crystal & system & method & remark & result \\
\hline
slab of Si(111) whose top-layer atoms are each capped with one H & etch step (*Si)GeCl3 → *SiCl + GeCl2(g) (GeCl2 leaving), cell area 1.15 nm² & rev-vdW-DF2//r²SCAN+rVV10 & r2SCAN+rVV10 missed its lab check on barriers & activation energy barrier 0.98 eV; reverse barrier from the adsorbed products 0.77 eV \\
hydrogen-passivated germanium (110) surface outside the reaction site & reaction CH3* + H* → CH4(g) (recombinative desorption) at two bonded surface atoms (Ge-CH3 and Ge-H), 1.36 nm² supercell & r²SCAN+rVV10 & this method missed its lab check on barriers; a higher saddle may lie on the way; the surface rearranged as it relaxed & activation energy barrier (E$_{a}$) 2.55 eV; reverse barrier from the adsorbed products 1.73 eV \\
TiN(100) (clean surface) & reaction [C4H7O]* + Ru(dmbd)(CO)3 → [C4H7O]Ru(dmbd)(CO)2* + CO (Ru(dmbd)(CO)3 = tricarbonyl(2,3-dimethylbutadiene)ruthenium) at a full inhibitor layer of butanal (bound by butanal → C4H7O* + ½ H2; 5.6 per nm²), less one molecule per cell,, surface cell area 1.78 nm² & r²SCAN+rVV10 & not checked against measurements; from a constrained structure, not a true saddle; its electronic state is in doubt & reaction barrier from the adsorbed state 3.77 eV \\
hydroxylated alpha-Al$_{2}$O$_{3}$ (0001) surface with 15.3 bridging OH groups per square nanometre & reaction O-H* + Hf(NEtMe)4 → O-Hf(NEtMe)3* + HNEtMe (first ligand exchange), 1.37 nm² supercell & r²SCAN+rVV10 & this method missed its lab check on barriers & energy barrier measured from the adsorbed state 0.48 eV; E$_{TS}$ − E(separated reactants) -0.82 eV; reverse barrier from the adsorbed products 0.00 eV \\
α-cristobalite SiO2(101) with 4.9 single silanols per nm² & reaction O-H* + SiMe3(OMe) + MeNH2 → O-SiMe3* + MeOH + MeNH2 (first ligand exchange), 1.63 nm² cell & r²SCAN+rVV10 & this method missed its lab check on barriers; the saddle may be that of another motion & energy barrier measured from the adsorbed state 1.14 eV; E$_{TS}$ − E(separated reactants) -0.54 eV; reverse barrier from the adsorbed products 1.03 eV; energetic span of the reaction path, desorption included (largest rise from any state to a later one) 1.45 eV \\
amorphous HfO$_{2}$ with 6.7 OH/nm² & reaction O-H* + Hf(OtBu)4 → O-Hf(OtBu)3* + tBuOH (Hf(OtBu)4 = tetrakis(tert-butoxo)hafnium) at a full inhibitor layer of butanethiol (bound by BuSH + OH* → C4H9S* + H2O; 3.3 per nm²), surface cell area 1.19 nm² & HSE06-D3(BJ)//r²SCAN+rVV10 & not checked against measurements; a surface atom is drawn up, over an unknown barrier; an unconfirmed saddle; crowded by its periodic images; one patch of a glass that a learned potential made & reaction barrier from the adsorbed state 1.62 eV \\
H-covered Si0.5Ge0.5(001)-2×1, strained to the lattice of Si (−2.0%) & reaction H* + H* → H2(g) (recombinative desorption) at the two atoms of one dimer (Ge-H and Ge-H), 2.36 nm² cell & HSE06-D3(BJ)//r²SCAN+rVV10 with a ωB97M-V cluster correction & r2SCAN+rVV10 missed its lab check on barriers; a higher saddle may lie on the way; one random arrangement of the alloy; other bonds change too; the surface rearranged as it relaxed & activation energy barrier (E$_{a}$) 2.50 eV; reverse barrier from the adsorbed products 1.07 eV \\
NH$_{2}$/NH-terminated a-Si$_{3}$N$_{4}$ (4.3 NH$_{2}$ nm⁻², 4.3 NH nm⁻²) & etch step (*N)2SiF2 + HF(g) → (*N)SiF3 + *NH (HF breaking the Si-N back bond; once the site has reacted with 1 HF), Si site with initial bond lengths Si-F 1.59, 1.61 Å and Si-N 1.73, 1.75 Å, breaking the 1.73 Å bond, 1.16 nm² cell & rev-vdW-DF2//r²SCAN+rVV10 & r2SCAN+rVV10 missed its lab check on barriers; its edge-sharing tetrahedra may be unusually reactive; one patch of a glass that a learned potential made; one site of one small amorphous model; the surface is metastable, as it has a lower form & activation energy E$_{a}$ with respect to the adsorbed reactant state 1.14 eV; energy of the transition state with respect to the infinitely separated reactants 0.71 eV; reverse barrier height 0.73 eV \\